Computed values

[r2SCAN meta-GGA] Ti3Mn2Au in P4/mmm: absorption of a small sphere in water (400 to 700 nm) = 16 μm²/μm³, absorption of a small sphere in water (700 to 1350 nm) = 5.8 μm²/μm³